DFT results

According to r2SCAN+rVV10, RbNpS2 (space group R-3m, #166) has a nearest neighbours (Np–S) of 2.84 Å and a nearest neighbours (Rb–S) of 3.33 Å. According to r2SCAN, SrYbZn2O2S2 (space group P3m1, #156) has a nearest neighbours (Zn–O) of 1.89 Å, a nearest neighbours (Yb–O) of 2.31 Å, a nearest neighbours (Sr–O) of 2.36 Å and a nearest neighbours (Zn–S) of 2.38 Å. At the r2SCAN level, Ca3Ir2Ga3 (space group Pnma, #62) shows a nearest neighbours (Ir–Ga) of 2.47 Å, a nearest neighbours (Ca–Ga) of 2.92 Å and a nearest neighbours (Ca–Ir) of 3.06 Å. According to r2SCAN, CaCuGa5 (space group P4/mmm) has a nearest neighbours (Cu–Ga) of 2.54 Å, a nearest neighbours (Ga–Ga) of 2.67 Å and a nearest neighbours (Ca–Ga) of 2.97 Å. At the r2SCAN level, La5Y2Sc (space group Pbam, #55) shows a nearest neighbours (La–Y) of 3.57 Å and a nearest neighbours (La–Sc) of 3.61 Å. At the r2SCAN+rVV10 level, FrTl5I6 (space group C2/m, #12) shows a nearest neighbours (Tl–I) of 3.38 Å and a nearest neighbours (Fr–I) of 3.73 Å. At the r2SCAN level, Mg5In5Sn2 (space group C2/m, #12) shows a nearest neighbours (Mg–Sn) of 3.07 Å, a nearest neighbours (In–In) of 3.11 Å and a nearest neighbours (Mg–In) of 3.11 Å. According to r2SCAN+rVV10, Ca4PI5 (space group C2/m, #12) has a nearest neighbours (Ca–P) of 2.84 Å and a nearest neighbours (Ca–I) of 3.09 Å. At the r2SCAN+U level, Fr2MnF4 (space group I4/mmm) shows a nearest neighbours (Mn–F) of 2.08 Å and a nearest neighbours (Fr–F) of 3.11 Å. At the r2SCAN level, Mn2Al (space group I4/mmm, #139) shows a nearest neighbours (Mn–Mn) of 2.63 Å and a nearest neighbours (Mn–Al) of 2.64 Å. According to r2SCAN+rVV10, CsGeAsTe3 (space group P2_1/m, #11) has a nearest neighbours (Ge–Te) of 2.69 Å, a nearest neighbours (As–Te) of 2.74 Å and a nearest neighbours (Cs–Ge) of 3.78 Å. According to r2SCAN+rVV10, Na3Np2PuSe6 (space group C2/m, #12) has a nearest neighbours (Np–Se) of 2.93 Å, a nearest neighbours (Pu–Se) of 2.93 Å and a nearest neighbours (Na–Se) of 3.03 Å. At the r2SCAN level, Rh5SnP (space group P4/mmm, #123) shows a nearest neighbours (Rh–P) of 2.38 Å and a nearest neighbours (Rh–Sn) of 2.78 Å. At the r2SCAN level, Ca3Sc2ZrAs6 (space group C2/m, #12) shows a nearest neighbours (Zr–As) of 2.74 Å, a nearest neighbours (Sc–As) of 2.76 Å and a nearest neighbours (Ca–As) of 2.96 Å. At the r2SCAN level, Ti3Nb3Ir2 (space group R32) shows a nearest neighbours (Ti–Nb) of 2.53 Å and a nearest neighbours (Nb–Ir) of 2.82 Å. According to r2SCAN, RhGe (space group Pnma) has a nearest neighbours (Rh–Ge) of 2.47 Å.